Calculated properties

clean Pt(111) surface, one impact of a neutral 6.8 eV Xe atom, incident at 45° from the normal, on a line that passes 0.88 Å from Pt at the top and 1.29 Å from Pt at the top, slab at 0 K, depths below the host's highest atom, negative above it / r²SCAN molecular dynamics (remark: one trajectory, not a mean) / net potential-energy increase ΔEp after 1.3 fs -0.07 eV / net potential-energy increase ΔEp after 24 fs -0.11 eV / net potential-energy increase ΔEp after 44.4 fs -0.11 eV / net potential-energy increase ΔEp after 64.8 fs 0.06 eV / net potential-energy increase ΔEp after 85.8 fs 0.62 eV / net potential-energy increase ΔEp after 108.5 fs 2.34 eV
clean W(100) surface, one impact of a neutral 15 eV He atom, incident along the normal, on a line that passes 0.90 Å from W at the top and 1.31 Å from W 1.5 Å below the top, slab at 0 K, depths below the host's highest atom, negative above it / r²SCAN molecular dynamics (remark: one trajectory, not a mean) / net potential-energy increase ΔEp after 0.5 fs 0.04 eV / net potential-energy increase ΔEp after 2.9 fs 0.14 eV / net potential-energy increase ΔEp after 5.3 fs 0.38 eV / net potential-energy increase ΔEp after 7.8 fs 1.35 eV / net potential-energy increase ΔEp after 10.6 fs 8.21 eV / net potential-energy increase ΔEp after 11.2 fs 8.92 eV
fluorinated m-HfO2(-111) (18.3 F/nm²), one impact of a neutral 25 eV Ar atom, incident along the normal, on a line that passes 1.14 Å from F 1.0 Å above the top and 1.30 Å from Hf 0.5 Å below the top, slab at 0 K, depths below the host's highest atom, negative above it / r²SCAN molecular dynamics (remark: one trajectory, not a mean) / net potential-energy increase ΔEp after 1.2 fs -0.02 eV / net potential-energy increase ΔEp after 7.1 fs 0.10 eV / net potential-energy increase ΔEp after 13.1 fs 1.25 eV / net potential-energy increase ΔEp after 19.4 fs 5.15 eV / net potential-energy increase ΔEp after 20.7 fs 5.65 eV / net potential-energy increase ΔEp after 26.8 fs 5.87 eV
Cl-terminated Si(100)-(2×1) (one Cl per dimer atom), one impact of a neutral 25 eV Ar atom, incident along the normal, on a line that passes 1.91 Å from Si 1.2 Å below the top and 0.14 Å from Si 2.5 Å below the top, slab at 0 K, depths below the host's highest atom, negative above it / r²SCAN molecular dynamics (remark: one trajectory, not a mean) / net potential-energy increase ΔEp after 37.3 fs 1.23 eV / net potential-energy increase ΔEp after 43.4 fs 3.57 eV / net potential-energy increase ΔEp after 57.3 fs 13.94 eV / net potential-energy increase ΔEp after 103.3 fs 17.83 eV / net potential-energy increase ΔEp after 269.2 fs 14.60 eV / net potential-energy increase ΔEp after 389.2 fs 12.65 eV
rearranged form of amorphous SiO2 with F, one impact of a neutral 5 eV H atom, incident along the normal, on a line that passes 0.56 Å from F 1.4 Å below the top and 0.92 Å from Si 2.3 Å below the top, slab at 0 K, depths below the host's highest atom, negative above it / r²SCAN molecular dynamics (remark: one trajectory, not a mean; a learned potential made the glass) / net potential-energy increase ΔEp after 0.3 fs -0.02 eV / net potential-energy increase ΔEp after 2.3 fs 0.03 eV / net potential-energy increase ΔEp after 4.4 fs 0.46 eV / net potential-energy increase ΔEp after 6.7 fs 2.32 eV / net potential-energy increase ΔEp after 8.6 fs 3.70 eV / net potential-energy increase ΔEp after 10.3 fs 2.60 eV
Si0.5Ge0.5(100)-2×1 passivated with one chlorine atom per dimer atom, one impact of a neutral 25 eV Ar atom, incident along the normal, on a line that passes 0.53 Å from Cl 2.0 Å above the top and 1.22 Å from Ge at the top, slab at 0 K, depths below the host's highest atom, negative above it / r²SCAN molecular dynamics (remark: one trajectory, not a mean) / net potential-energy increase ΔEp after 1.2 fs -0.01 eV / net potential-energy increase ΔEp after 7.1 fs 0.07 eV / net potential-energy increase ΔEp after 13 fs 0.98 eV / net potential-energy increase ΔEp after 19.3 fs 6.17 eV / net potential-energy increase ΔEp after 25.7 fs 12.62 eV / net potential-energy increase ΔEp after 29.6 fs 11.67 eV
initially clean Cu(111) surface with Br at a coverage of 1.5 × 10¹⁴ cm⁻², recoil ejection of Br from the surface, kick along the outward normal to the Br atom, which has 3 Br-Cu bonds to the surface and is outermost, 0.66 nm² cell at 0 K, one trajectory after a recoil of 3.488 eV / r²SCAN molecular dynamics / net potential-energy increase ΔEp after 21.04 fs 0.62 eV / net potential-energy increase ΔEp after 39.23 fs 1.31 eV / net potential-energy increase ΔEp after 65.46 fs 2.06 eV / net potential-energy increase ΔEp after 92.57 fs 2.53 eV / net potential-energy increase ΔEp after 134.42 fs 2.76 eV